Relaxed structures from a DFT study of an adlayer of CH3O on Si/Ti-terminated Ti5Si3(0001)

They can include metastable forms and reference structures, such as a clean host or a free molecule. Learned potentials proposed many of the starting structures, and made any amorphous part.

A slab (C8H24O8Si36Ti54, net moment 1.2 μB), relaxed in rev-vdW-DF2 with the first 48 atoms held:
130
Lattice="12.894 0 0 -6.447 11.1665 0 0 0 25" pbc="T T F"
Si 6.447 0.807 6
Si 2.525 1.458 6
Si 10.369 1.458 6
Ti 0 1.858 6
Ti 4.838 2.793 6
Ti 8.056 2.793 6
Si 0 4.529 6
Si 3.922 5.18 6
Si 8.972 5.18 6
Ti 6.447 5.58 6
Ti -1.609 6.515 6
Ti 1.609 6.515 6
Si 6.447 8.251 6
Si -2.525 8.902 6
Si 2.525 8.902 6
Ti 0 9.303 6
Ti -4.838 10.237 6
Ti 4.838 10.237 6
Ti 4.298 0 7.276
Ti 8.596 0 7.276
Ti -2.149 3.722 7.276
Ti 2.149 3.722 7.276
Ti -4.298 7.444 7.276
Ti 4.298 7.444 7.276
Ti 1.609 0.929 8.552
Ti 11.285 0.929 8.552
Ti 6.447 1.864 8.552
Si 3.922 2.264 8.552
Si 8.972 2.264 8.552
Si 0 2.915 8.552
Ti 4.838 4.651 8.552
Ti 8.056 4.651 8.552
Ti 0 5.586 8.552
Si -2.525 5.987 8.552
Si 2.525 5.987 8.552
Si 6.447 6.637 8.552
Ti -1.609 8.373 8.552
Ti 1.609 8.373 8.552
Ti 6.447 9.308 8.552
Si -3.922 9.709 8.552
Si 3.922 9.709 8.552
Si 0 10.36 8.552
Ti 4.298 0 9.829
Ti 8.596 0 9.829
Ti -2.149 3.722 9.829
Ti 2.149 3.722 9.829
Ti -4.298 7.444 9.829
Ti 4.298 7.444 9.829
Ti 0.012 1.807 11.012
Ti 6.459 5.527 11.031
Ti -0.014 9.254 11.024
Ti 4.879 10.241 11.034
Si 2.562 1.47 11.104
Si 10.357 1.456 11.083
Ti 4.872 2.795 11.093
Ti 8.05 2.791 11.081
Si 9.011 5.192 11.114
Ti -1.591 6.522 11.058
Ti 1.573 6.521 11.052
Si -2.563 8.914 11.091
Ti -4.865 10.245 11.084
Si 6.452 0.749 11.217
Si -0.001 4.473 11.229
Si 3.895 5.186 11.154
Si 6.443 8.195 11.206
Si 2.55 8.912 11.176
Ti 2.2 3.701 12.5
Ti 10.703 3.659 12.488
Ti -4.288 7.431 12.495
Ti 4.259 7.404 12.485
Ti -2.181 11.148 12.503
Ti 2.201 11.163 12.489
Si 0.014 2.936 13.413
Ti -1.545 8.3 13.445
Si 0.012 10.363 13.418
Ti 1.559 0.87 13.488
Ti 11.39 0.859 13.467
Ti 7.975 4.572 13.466
Si -2.607 5.907 13.521
Si 2.468 5.988 13.504
Si 6.43 6.638 13.452
Si 3.951 9.676 13.472
Si 3.901 2.223 13.601
Si 9.047 2.182 13.628
Si -3.868 9.653 13.606
Ti -0.048 5.575 13.94
Ti 1.595 8.377 13.942
Ti 6.442 1.82 13.976
Ti 4.825 4.631 13.972
Ti 6.456 9.301 13.966
O 0.021 0.144 14.678
O 6.59 3.77 14.714
O -0.164 7.52 14.716
O -0.224 4.956 15.643
O 6.261 1.249 15.691
O 4.329 4.88 15.706
O 2.05 8.792 15.651
O 6.419 8.764 15.696
H 8.114 4.747 15.78
C 7.21 4.109 15.964
C 0.125 0.441 16.084
C -0.581 7.753 16.08
H 0.231 1.531 16.211
H -1.455 3.385 16.158
H -1.593 7.335 16.219
H -1.595 11.001 16.205
H -0.572 8.835 16.274
H 2.548 10.65 16.391
H 7.526 3.189 16.472
H 2.471 4.473 16.509
H 2.963 6.192 16.53
H 5.688 7.025 16.523
H -5.448 11.082 16.499
H 12.114 0.085 16.6
C -0.88 4.212 16.62
H 6.497 4.689 16.563
C 3.329 5.155 16.648
H 3.768 9.355 16.638
C 2.684 9.575 16.617
C 5.566 0.541 16.671
C 6.435 7.816 16.719
H 0.122 7.247 16.755
H 7.434 7.346 16.788
H -1.589 4.85 17.183
H 4.995 1.237 17.313
H -0.152 3.79 17.338
H -0.176 11.141 17.308
H 2.26 9.362 17.616
H 3.731 5.028 17.67
H 6.205 8.295 17.689

A slab (C8H24O8Si36Ti54, net moment 1.2 μB), relaxed in rev-vdW-DF2 with the first 48 atoms held:
130
Lattice="12.894 0 0 -6.447 11.1665 0 0 0 25" pbc="T T F"
Si 6.447 0.807 6
Si 2.525 1.458 6
Si 10.369 1.458 6
Ti 0 1.858 6
Ti 4.838 2.793 6
Ti 8.056 2.793 6
Si 0 4.529 6
Si 3.922 5.18 6
Si 8.972 5.18 6
Ti 6.447 5.58 6
Ti -1.609 6.515 6
Ti 1.609 6.515 6
Si 6.447 8.251 6
Si -2.525 8.902 6
Si 2.525 8.902 6
Ti 0 9.303 6
Ti -4.838 10.237 6
Ti 4.838 10.237 6
Ti 4.298 0 7.276
Ti 8.596 0 7.276
Ti -2.149 3.722 7.276
Ti 2.149 3.722 7.276
Ti -4.298 7.444 7.276
Ti 4.298 7.444 7.276
Ti 1.609 0.929 8.552
Ti 11.285 0.929 8.552
Ti 6.447 1.864 8.552
Si 3.922 2.264 8.552
Si 8.972 2.264 8.552
Si 0 2.915 8.552
Ti 4.838 4.651 8.552
Ti 8.056 4.651 8.552
Ti 0 5.586 8.552
Si -2.525 5.987 8.552
Si 2.525 5.987 8.552
Si 6.447 6.637 8.552
Ti -1.609 8.373 8.552
Ti 1.609 8.373 8.552
Ti 6.447 9.308 8.552
Si -3.922 9.709 8.552
Si 3.922 9.709 8.552
Si 0 10.36 8.552
Ti 4.298 0 9.829
Ti 8.596 0 9.829
Ti -2.149 3.722 9.829
Ti 2.149 3.722 9.829
Ti -4.298 7.444 9.829
Ti 4.298 7.444 9.829
Ti -0.014 1.813 11.015
Ti 7.994 2.798 11.022
Ti 6.421 5.526 11.011
Ti 0 9.248 11.024
Ti -4.876 10.242 11.018
Si 2.531 1.458 11.065
Ti 4.842 2.796 11.097
Si 3.872 5.194 11.13
Si 8.968 5.175 11.05
Ti -1.599 6.512 11.118
Ti 1.578 6.521 11.056
Si 2.55 8.91 11.078
Ti 4.854 10.244 11.097
Si 6.432 0.749 11.211
Si 10.318 1.479 11.219
Si -0.007 4.474 11.225
Si 6.448 8.192 11.229
Si -2.565 8.913 11.21
Ti 4.232 0.031 12.492
Ti 2.171 3.647 12.495
Ti 10.664 3.788 12.495
Ti 8.645 7.332 12.496
Ti 4.247 7.453 12.493
Ti 2.147 11.099 12.489
Ti 1.496 0.854 13.44
Si 8.939 2.227 13.432
Si -0.047 2.927 13.404
Si 6.427 6.657 13.412
Si -3.934 9.643 13.423
Si -0.047 10.37 13.437
Ti 4.906 4.579 13.49
Ti 7.964 4.59 13.462
Si 2.592 5.901 13.525
Ti 1.524 8.308 13.457
Si 3.877 9.683 13.602
Si 3.865 2.219 13.663
Si -2.543 5.952 13.709
Ti 11.262 0.939 13.941
Ti 6.417 9.288 13.929
Ti 6.429 1.857 13.974
Ti 0.02 5.551 13.97
Ti -1.619 8.356 13.974
O 0.111 0.058 14.689
O 6.459 3.867 14.682
O 0.153 7.504 14.709
H 1.729 0.886 15.745
O 6.479 1.317 15.704
O 10.838 1.383 15.656
O 0.213 4.964 15.679
H 1.67 8.541 15.732
O -2.129 8.601 15.701
O 6.268 8.706 15.654
C 0.747 0.38 15.937
C 0.788 7.878 15.941
C 6.421 4.178 16.088
H 1.506 3.454 16.217
H 6.537 5.266 16.218
H 4.951 7.199 16.161
H -4.102 8.4 16.282
H 10.185 3.208 16.361
H 0.098 1.065 16.496
H 9.035 1.844 16.545
H 5.458 3.842 16.507
H 1.14 6.974 16.453
H 0.074 8.448 16.549
H -5.505 10.617 16.487
H -0.83 10.783 16.487
C 10.103 2.127 16.584
H 7.233 3.639 16.598
C 0.693 4.074 16.639
C 5.541 8.015 16.624
C 6.386 0.373 16.727
C -3.103 8.616 16.703
H 0.909 11.025 16.861
H -0.119 3.411 16.987
H 4.838 8.699 17.136
H -3.131 9.608 17.192
H 6.222 7.583 17.381
H 1.087 4.627 17.513
H -2.868 7.856 17.471
H 10.482 1.942 17.606
H 6.119 0.868 17.68

A slab (C8H24O8Si36Ti54, net moment 1.2 μB), relaxed in rev-vdW-DF2 with the first 48 atoms held:
130
Lattice="12.894 0 0 -6.447 11.1665 0 0 0 25" pbc="T T F"
Si 6.447 0.807 6
Si 2.525 1.458 6
Si 10.369 1.458 6
Ti 0 1.858 6
Ti 4.838 2.793 6
Ti 8.056 2.793 6
Si 0 4.529 6
Si 3.922 5.18 6
Si 8.972 5.18 6
Ti 6.447 5.58 6
Ti -1.609 6.515 6
Ti 1.609 6.515 6
Si 6.447 8.251 6
Si -2.525 8.902 6
Si 2.525 8.902 6
Ti 0 9.303 6
Ti -4.838 10.237 6
Ti 4.838 10.237 6
Ti 4.298 0 7.276
Ti 8.596 0 7.276
Ti -2.149 3.722 7.276
Ti 2.149 3.722 7.276
Ti -4.298 7.444 7.276
Ti 4.298 7.444 7.276
Ti 1.609 0.929 8.552
Ti 11.285 0.929 8.552
Ti 6.447 1.864 8.552
Si 3.922 2.264 8.552
Si 8.972 2.264 8.552
Si 0 2.915 8.552
Ti 4.838 4.651 8.552
Ti 8.056 4.651 8.552
Ti 0 5.586 8.552
Si -2.525 5.987 8.552
Si 2.525 5.987 8.552
Si 6.447 6.637 8.552
Ti -1.609 8.373 8.552
Ti 1.609 8.373 8.552
Ti 6.447 9.308 8.552
Si -3.922 9.709 8.552
Si 3.922 9.709 8.552
Si 0 10.36 8.552
Ti 4.298 0 9.829
Ti 8.596 0 9.829
Ti -2.149 3.722 9.829
Ti 2.149 3.722 9.829
Ti -4.298 7.444 9.829
Ti 4.298 7.444 9.829
Ti -0.014 1.81 11.025
Ti 4.878 2.796 11.034
Ti 6.458 5.529 11.013
Ti 0.012 9.249 11.031
Si 10.331 1.47 11.091
Ti 8.029 2.801 11.083
Si 3.909 5.179 11.084
Si 9.008 5.192 11.104
Ti -1.576 6.517 11.093
Ti 1.603 6.513 11.08
Si 2.563 8.914 11.114
Ti -4.874 10.243 11.052
Ti 4.856 10.244 11.059
Si 6.442 0.75 11.206
Si 2.55 1.467 11.175
Si 0.005 4.472 11.217
Si 6.446 8.195 11.229
Si -2.552 8.909 11.154
Ti 2.201 3.717 12.49
Ti 10.713 3.704 12.503
Ti -4.247 7.423 12.5
Ti 4.257 7.382 12.488
Ti -2.188 11.127 12.485
Ti 2.158 11.153 12.495
Ti 11.348 0.856 13.446
Si 0.012 2.918 13.419
Si 6.461 6.658 13.413
Si 3.952 2.231 13.473
Ti 4.943 4.582 13.467
Ti 8.005 4.592 13.488
Ti 1.527 8.294 13.466
Si 3.839 9.63 13.522
Si -3.979 9.709 13.503
Si -0.017 10.36 13.452
Si 9.027 2.209 13.605
Si -2.546 5.946 13.602
Si 2.6 5.904 13.626
Ti 1.595 0.932 13.942
Ti 6.398 9.297 13.94
Ti 6.458 1.857 13.964
Ti -0.004 5.542 13.975
Ti -1.622 8.355 13.974
O 12.73 0.075 14.716
O 6.467 3.866 14.678
O 0.143 7.492 14.714
O 6.218 8.677 15.642
O 2.056 1.337 15.651
O 6.443 1.319 15.695
O -0.179 4.972 15.69
O -2.114 8.612 15.707
H 1.667 8.469 15.778
C 0.764 7.829 15.963
C 12.313 0.307 16.08
C 6.571 4.163 16.084
H -1.588 3.563 16.218
H 6.666 5.253 16.212
H 4.979 7.111 16.151
H 4.854 11.057 16.219
H -0.57 1.389 16.276
H 2.629 3.172 16.393
H 7.451 3.645 16.497
H 1.083 6.909 16.469
H -3.978 8.243 16.516
H -3.454 9.952 16.53
C 2.716 2.093 16.622
H 5.671 3.796 16.601
C 5.556 7.935 16.617
H 0.052 8.408 16.565
H -0.675 10.745 16.567
C 6.53 0.369 16.713
H 3.789 1.826 16.653
C -0.851 4.251 16.677
C -3.106 8.909 16.65
H 1.085 11.065 16.714
H -6.325 10.966 16.755
H 4.849 8.575 17.179
H -0.133 3.663 17.278
H 6.281 7.508 17.336
H -1.391 4.94 17.352
H 2.274 1.902 17.617
H 6.366 0.846 17.697
H -2.706 8.778 17.672

A slab (C8H24O8Si36Ti54, net moment 1.2 μB), relaxed in rev-vdW-DF2 with the first 48 atoms held:
130
Lattice="12.894 0 0 -6.447 11.1665 0 0 0 25" pbc="T T F"
Si 6.447 0.807 6
Si 2.525 1.458 6
Si 10.369 1.458 6
Ti 0 1.858 6
Ti 4.838 2.793 6
Ti 8.056 2.793 6
Si 0 4.529 6
Si 3.922 5.18 6
Si 8.972 5.18 6
Ti 6.447 5.58 6
Ti -1.609 6.515 6
Ti 1.609 6.515 6
Si 6.447 8.251 6
Si -2.525 8.902 6
Si 2.525 8.902 6
Ti 0 9.303 6
Ti -4.838 10.237 6
Ti 4.838 10.237 6
Ti 4.298 0 7.276
Ti 8.596 0 7.276
Ti -2.149 3.722 7.276
Ti 2.149 3.722 7.276
Ti -4.298 7.444 7.276
Ti 4.298 7.444 7.276
Ti 1.609 0.929 8.552
Ti 11.285 0.929 8.552
Ti 6.447 1.864 8.552
Si 3.922 2.264 8.552
Si 8.972 2.264 8.552
Si 0 2.915 8.552
Ti 4.838 4.651 8.552
Ti 8.056 4.651 8.552
Ti 0 5.586 8.552
Si -2.525 5.987 8.552
Si 2.525 5.987 8.552
Si 6.447 6.637 8.552
Ti -1.609 8.373 8.552
Ti 1.609 8.373 8.552
Ti 6.447 9.308 8.552
Si -3.922 9.709 8.552
Si 3.922 9.709 8.552
Si 0 10.36 8.552
Ti 4.298 0 9.829
Ti 8.596 0 9.829
Ti -2.149 3.722 9.829
Ti 2.149 3.722 9.829
Ti -4.298 7.444 9.829
Ti 4.298 7.444 9.829
Ti -0.013 1.814 11.016
Ti 7.996 2.798 11.024
Ti 6.422 5.526 11.011
Ti 0.001 9.248 11.025
Ti -4.876 10.243 11.018
Si 2.533 1.46 11.067
Ti 4.844 2.796 11.095
Si 3.873 5.193 11.129
Si 8.969 5.176 11.052
Ti -1.599 6.512 11.116
Ti 1.579 6.521 11.056
Si 2.551 8.911 11.079
Ti 4.855 10.244 11.096
Si 6.433 0.749 11.21
Si 10.319 1.479 11.218
Si -0.007 4.475 11.224
Si 6.448 8.193 11.228
Si -2.565 8.913 11.208
Ti 4.234 0.028 12.491
Ti 2.169 3.651 12.496
Ti 10.664 3.784 12.496
Ti 8.642 7.334 12.495
Ti 4.247 7.452 12.493
Ti 2.147 11.1 12.49
Ti 1.498 0.856 13.44
Si 8.938 2.226 13.438
Si -0.048 2.928 13.407
Si 6.427 6.656 13.412
Si -3.934 9.644 13.425
Si -0.046 10.369 13.438
Ti 4.907 4.578 13.49
Ti 7.965 4.59 13.463
Si 2.592 5.902 13.529
Ti 1.527 8.309 13.458
Si 3.878 9.682 13.599
Si 3.864 2.219 13.656
Si -2.544 5.953 13.701
Ti 11.262 0.933 13.942
Ti 6.417 9.288 13.927
Ti 6.423 1.856 13.975
Ti 0.017 5.556 13.967
Ti -1.621 8.354 13.971
O 0.116 0.056 14.689
O 6.459 3.867 14.682
O 0.154 7.509 14.707
O 6.418 1.314 15.705
O 10.818 1.328 15.665
O 0.17 4.982 15.681
H 1.678 8.533 15.733
O -2.142 8.576 15.699
O 6.266 8.705 15.651
H 1.693 0.951 15.752
C 0.75 0.373 15.938
C 0.784 7.885 15.942
C 6.43 4.175 16.089
H 6.563 5.261 16.221
H 4.958 7.194 16.164
H -4.118 8.346 16.26
H 9.962 3.041 16.431
H 1.45 3.537 16.399
H -1.039 10.825 16.407
H 0.07 0.999 16.529
H 8.964 1.555 16.542
H 5.462 3.855 16.509
H 1.119 6.98 16.463
H 0.073 8.471 16.538
H -5.438 10.608 16.456
C 9.995 1.948 16.609
H 7.234 3.622 16.596
C 5.546 8.013 16.624
C 6.149 0.41 16.734
H -0.296 3.271 16.724
C 0.496 4.037 16.654
C -3.118 8.515 16.698
H 0.629 11.05 17.03
H 4.842 8.695 17.138
H -3.136 9.463 17.27
H 6.232 7.585 17.38
H -2.89 7.691 17.398
H 5.756 0.945 17.619
H 10.381 1.766 17.629
H 0.602 4.525 17.641

A slab (C10H30O10Si36Ti54, net moment 1.2 μB), relaxed in rev-vdW-DF2 with the first 48 atoms held:
140
Lattice="12.894 0 0 -6.447 11.1665 0 0 0 25" pbc="T T F"
Si 6.447 0.807 6
Si 2.525 1.458 6
Si 10.369 1.458 6
Ti 0 1.858 6
Ti 4.838 2.793 6
Ti 8.056 2.793 6
Si 0 4.529 6
Si 3.922 5.18 6
Si 8.972 5.18 6
Ti 6.447 5.58 6
Ti -1.609 6.515 6
Ti 1.609 6.515 6
Si 6.447 8.251 6
Si -2.525 8.902 6
Si 2.525 8.902 6
Ti 0 9.303 6
Ti -4.838 10.237 6
Ti 4.838 10.237 6
Ti 4.298 0 7.276
Ti 8.596 0 7.276
Ti -2.149 3.722 7.276
Ti 2.149 3.722 7.276
Ti -4.298 7.444 7.276
Ti 4.298 7.444 7.276
Ti 1.609 0.929 8.552
Ti 11.285 0.929 8.552
Ti 6.447 1.864 8.552
Si 3.922 2.264 8.552
Si 8.972 2.264 8.552
Si 0 2.915 8.552
Ti 4.838 4.651 8.552
Ti 8.056 4.651 8.552
Ti 0 5.586 8.552
Si -2.525 5.987 8.552
Si 2.525 5.987 8.552
Si 6.447 6.637 8.552
Ti -1.609 8.373 8.552
Ti 1.609 8.373 8.552
Ti 6.447 9.308 8.552
Si -3.922 9.709 8.552
Si 3.922 9.709 8.552
Si 0 10.36 8.552
Ti 4.298 0 9.829
Ti 8.596 0 9.829
Ti -2.149 3.722 9.829
Ti 2.149 3.722 9.829
Ti -4.298 7.444 9.829
Ti 4.298 7.444 9.829
Ti -0.007 1.809 11.006
Ti 8.01 2.805 11.021
Ti 6.434 5.535 11.021
Ti 1.557 6.524 11.04
Ti -0.018 9.253 11.038
Ti -4.884 10.257 11.007
Si 2.543 1.469 11.061
Ti 4.854 2.803 11.113
Si 8.982 5.186 11.061
Ti -1.607 6.517 11.106
Si 2.536 8.909 11.121
Ti 4.865 10.253 11.053
Si 6.44 0.753 11.202
Si 10.322 1.474 11.205
Si -0.01 4.477 11.218
Si 3.872 5.201 11.201
Si 6.437 8.203 11.204
Si -2.575 8.92 11.218
Ti 4.254 0.05 12.495
Ti 2.17 3.66 12.494
Ti 10.676 3.756 12.485
Ti 8.59 7.367 12.486
Ti 4.237 7.483 12.483
Ti 2.152 11.094 12.484
Ti 1.522 0.879 13.433
Si 8.964 2.207 13.43
Si -0.04 2.921 13.394
Ti 7.961 4.596 13.438
Si 6.393 6.658 13.431
Si -3.937 9.671 13.394
Si -0.031 10.344 13.45
Si 2.497 5.969 13.451
Si 3.97 9.737 13.508
Si -2.605 5.941 13.639
Si 3.876 2.238 13.664
Ti -0.028 5.554 13.943
Ti -1.651 8.364 13.943
Ti 11.286 0.925 13.956
Ti 6.42 1.848 13.964
Ti 4.81 4.635 13.967
Ti 1.6 8.37 13.968
Ti 6.443 9.309 13.956
O 0.171 0.096 14.72
O 6.606 3.812 14.716
O -0.027 7.428 14.883
O -0.052 4.829 15.597
O -2.295 8.698 15.598
O 2.195 8.715 15.633
O 10.768 1.159 15.686
O 6.347 1.308 15.696
O 4.308 4.838 15.699
O 6.384 8.745 15.687
C 0.619 0.354 16.069
C 7.035 4.058 16.073
H 0.694 1.441 16.218
H 8.016 3.584 16.227
H 7.094 5.145 16.236
H -4.85 11.037 16.219
H -0.893 3.111 16.339
C -0.06 7.409 16.335
H -4.209 8.834 16.327
H 8.828 1.135 16.392
H 2.552 5.621 16.44
H 5.386 7.079 16.389
H 3.837 9.65 16.447
H -0.092 10.574 16.488
H 4.825 0.318 16.663
C 5.927 0.41 16.676
C 9.848 1.43 16.698
C -0.405 4.039 16.684
C 3.334 4.882 16.695
H -0.964 6.878 16.657
H 0.832 6.89 16.702
C 6.156 7.809 16.696
H -0.078 8.441 16.702
C -3.167 8.743 16.679
H 6.298 3.619 16.758
H 2.85 3.893 16.798
C 2.915 9.12 16.752
H 6.332 11.099 16.769
H 9.843 2.512 16.932
H 7.089 7.259 16.925
H 0.491 3.775 17.278
H -1.106 4.584 17.345
H -3.078 7.821 17.286
H -2.93 9.606 17.332
H 3.194 8.243 17.364
H 2.304 9.801 17.373
H 10.12 0.884 17.621
H 5.824 8.317 17.621
H 6.247 0.756 17.676
H 3.789 5.158 17.665

A slab (C10H30O10Si36Ti54, net moment 1.2 μB), relaxed in rev-vdW-DF2 with the first 48 atoms held:
140
Lattice="12.894 0 0 -6.447 11.1665 0 0 0 25" pbc="T T F"
Si 6.447 0.807 6
Si 2.525 1.458 6
Si 10.369 1.458 6
Ti 0 1.858 6
Ti 4.838 2.793 6
Ti 8.056 2.793 6
Si 0 4.529 6
Si 3.922 5.18 6
Si 8.972 5.18 6
Ti 6.447 5.58 6
Ti -1.609 6.515 6
Ti 1.609 6.515 6
Si 6.447 8.251 6
Si -2.525 8.902 6
Si 2.525 8.902 6
Ti 0 9.303 6
Ti -4.838 10.237 6
Ti 4.838 10.237 6
Ti 4.298 0 7.276
Ti 8.596 0 7.276
Ti -2.149 3.722 7.276
Ti 2.149 3.722 7.276
Ti -4.298 7.444 7.276
Ti 4.298 7.444 7.276
Ti 1.609 0.929 8.552
Ti 11.285 0.929 8.552
Ti 6.447 1.864 8.552
Si 3.922 2.264 8.552
Si 8.972 2.264 8.552
Si 0 2.915 8.552
Ti 4.838 4.651 8.552
Ti 8.056 4.651 8.552
Ti 0 5.586 8.552
Si -2.525 5.987 8.552
Si 2.525 5.987 8.552
Si 6.447 6.637 8.552
Ti -1.609 8.373 8.552
Ti 1.609 8.373 8.552
Ti 6.447 9.308 8.552
Si -3.922 9.709 8.552
Si 3.922 9.709 8.552
Si 0 10.36 8.552
Ti 4.298 0 9.829
Ti 8.596 0 9.829
Ti -2.149 3.722 9.829
Ti 2.149 3.722 9.829
Ti -4.298 7.444 9.829
Ti 4.298 7.444 9.829
Ti -0.008 1.81 11.003
Ti 8.009 2.805 11.017
Ti 6.433 5.535 11.017
Ti 1.559 6.525 11.04
Ti -0.017 9.255 11.041
Ti -4.883 10.255 11.004
Si 2.539 1.466 11.07
Ti 4.85 2.801 11.117
Si 8.978 5.184 11.067
Ti -1.608 6.516 11.106
Si 2.536 8.909 11.125
Ti 4.862 10.251 11.051
Si 6.441 0.754 11.201
Si 10.323 1.476 11.205
Si -0.005 4.478 11.219
Si 3.873 5.202 11.201
Si 6.44 8.203 11.205
Si -2.572 8.924 11.219
Ti 4.258 0.059 12.494
Ti 2.18 3.658 12.494
Ti 10.68 3.764 12.48
Ti 8.6 7.368 12.481
Ti 4.24 7.483 12.482
Ti 2.153 11.098 12.482
Si 8.964 2.215 13.419
Si -0.031 2.926 13.386
Si 2.499 5.969 13.447
Si 6.4 6.656 13.419
Si -3.928 9.677 13.386
Si -0.029 10.346 13.449
Ti 1.506 0.87 13.46
Ti 7.945 4.588 13.46
Si 3.969 9.736 13.503
Si -2.6 5.943 13.64
Si 3.887 2.244 13.668
Ti 11.288 0.955 13.922
Ti -0.016 5.554 13.945
Ti -1.645 8.376 13.945
Ti 6.47 9.299 13.923
Ti 6.443 1.831 13.985
Ti 4.807 4.665 13.985
Ti 1.596 8.366 13.957
O 0.118 0.068 14.695
O 6.573 3.796 14.714
O -0.034 7.425 14.889
O 0.134 4.816 15.591
O 2.206 8.719 15.624
O -2.211 8.872 15.59
H 1.705 0.985 15.724
O 6.552 1.3 15.72
O 10.875 1.369 15.657
H 8.167 4.716 15.732
O 4.4 5.027 15.718
O 6.623 8.735 15.658
C 0.748 0.432 15.93
C 7.212 4.165 15.944
H 1.422 3.404 16.34
H 2.699 6.01 16.339
C -0.07 7.405 16.342
H 0.122 10.504 16.346
H -2.795 10.691 16.343
H 10.223 3.193 16.369
H 7.874 7.255 16.367
H 0.077 1.095 16.485
H 9.069 1.833 16.524
H 7.451 3.256 16.506
H 6.544 4.828 16.505
H 6.118 6.939 16.524
H 4.062 8.774 16.517
H 3.152 10.309 16.531
H -5.461 10.686 16.486
C 10.136 2.11 16.58
C 0.508 3.961 16.619
C 6.893 7.723 16.58
C 3.053 9.212 16.618
C -2.766 9.62 16.62
C 3.609 5.535 16.748
H -0.979 6.88 16.663
H 0.822 6.886 16.709
H -0.075 8.437 16.708
C 6.591 0.365 16.753
H -0.3 3.24 16.831
H -3.792 9.277 16.834
H 7.516 0.481 17.349
H 4.165 6.297 17.326
H 5.726 0.506 17.427
H 3.315 4.724 17.438
H 0.713 4.537 17.541
H -2.162 9.51 17.541
H 10.497 1.915 17.608
H 6.908 8.133 17.608
H 2.647 8.963 17.617

A slab (C10H30O10Si36Ti54, net moment 1.2 μB), relaxed in rev-vdW-DF2 with the first 48 atoms held:
140
Lattice="12.894 0 0 -6.447 11.1665 0 0 0 25" pbc="T T F"
Si 6.447 0.807 6
Si 2.525 1.458 6
Si 10.369 1.458 6
Ti 0 1.858 6
Ti 4.838 2.793 6
Ti 8.056 2.793 6
Si 0 4.529 6
Si 3.922 5.18 6
Si 8.972 5.18 6
Ti 6.447 5.58 6
Ti -1.609 6.515 6
Ti 1.609 6.515 6
Si 6.447 8.251 6
Si -2.525 8.902 6
Si 2.525 8.902 6
Ti 0 9.303 6
Ti -4.838 10.237 6
Ti 4.838 10.237 6
Ti 4.298 0 7.276
Ti 8.596 0 7.276
Ti -2.149 3.722 7.276
Ti 2.149 3.722 7.276
Ti -4.298 7.444 7.276
Ti 4.298 7.444 7.276
Ti 1.609 0.929 8.552
Ti 11.285 0.929 8.552
Ti 6.447 1.864 8.552
Si 3.922 2.264 8.552
Si 8.972 2.264 8.552
Si 0 2.915 8.552
Ti 4.838 4.651 8.552
Ti 8.056 4.651 8.552
Ti 0 5.586 8.552
Si -2.525 5.987 8.552
Si 2.525 5.987 8.552
Si 6.447 6.637 8.552
Ti -1.609 8.373 8.552
Ti 1.609 8.373 8.552
Ti 6.447 9.308 8.552
Si -3.922 9.709 8.552
Si 3.922 9.709 8.552
Si 0 10.36 8.552
Ti 4.298 0 9.829
Ti 8.596 0 9.829
Ti -2.149 3.722 9.829
Ti 2.149 3.722 9.829
Ti -4.298 7.444 9.829
Ti 4.298 7.444 9.829
Ti -0.005 1.81 11.007
Ti 8.013 2.804 11.021
Ti 6.435 5.537 11.021
Ti 1.558 6.525 11.04
Ti -0.017 9.254 11.039
Ti -4.882 10.258 11.009
Si 2.546 1.47 11.066
Ti 4.854 2.803 11.112
Si 8.982 5.186 11.073
Ti -1.607 6.517 11.1
Si 2.538 8.91 11.124
Ti 4.865 10.253 11.051
Si 6.44 0.754 11.2
Si 10.325 1.473 11.201
Si -0.01 4.478 11.215
Si 3.873 5.201 11.199
Si 6.438 8.206 11.2
Si -2.574 8.92 11.216
Ti 4.258 0.044 12.495
Ti 2.166 3.667 12.494
Ti 10.679 3.752 12.483
Ti 8.588 7.373 12.484
Ti 4.241 7.482 12.482
Ti 2.152 11.099 12.483
Ti 1.523 0.88 13.436
Si 8.963 2.211 13.434
Si -0.039 2.921 13.396
Si 6.396 6.654 13.435
Si -3.934 9.671 13.398
Ti 7.953 4.592 13.46
Si 2.497 5.973 13.453
Si 3.971 9.737 13.502
Si -0.028 10.342 13.452
Si -2.598 5.945 13.618
Si 3.871 2.236 13.652
Ti 11.289 0.925 13.949
Ti -0.031 5.557 13.943
Ti -1.647 8.36 13.949
Ti 6.445 9.31 13.949
Ti 6.418 1.84 13.955
Ti 4.799 4.642 13.964
Ti 1.608 8.375 13.972
O 0.169 0.093 14.72
O 6.577 3.796 14.699
O -0.017 7.429 14.886
O -0.063 4.83 15.598
O -2.293 8.682 15.605
O 2.209 8.724 15.633
O 10.768 1.165 15.679
O 6.352 1.315 15.699
O 4.312 4.846 15.706
O 6.39 8.739 15.679
H 8.145 4.694 15.769
C 7.185 4.142 15.952
C 0.615 0.348 16.07
H 0.713 1.435 16.215
H -4.865 11.013 16.229
H -0.896 3.109 16.345
H 2.385 5.259 16.317
C -0.04 7.409 16.339
H -4.204 8.826 16.34
H 8.83 1.082 16.386
H 5.344 7.104 16.38
H 3.861 9.653 16.438
H 7.409 3.221 16.504
H 6.504 4.798 16.508
H -0.073 10.575 16.483
H 4.814 0.277 16.593
C 5.911 0.398 16.655
C 9.826 1.47 16.663
C -0.386 4.027 16.684
C 3.334 4.845 16.702
H -0.939 6.874 16.667
H 0.859 6.895 16.698
C 6.182 7.766 16.659
H -0.06 8.441 16.706
C -3.162 8.724 16.688
C 2.937 9.13 16.748
H 9.748 2.567 16.79
H 7.09 7.146 16.78
H 6.315 11.114 16.768
H 3.148 3.81 17.048
H 0.528 3.745 17.241
H -3.08 7.795 17.285
H -2.917 9.578 17.349
H -1.057 4.569 17.379
H 3.215 8.252 17.361
H 2.332 9.815 17.371
H 10.13 1.03 17.632
H 3.668 5.447 17.569
H 5.959 8.246 17.631
H 6.176 0.748 17.671
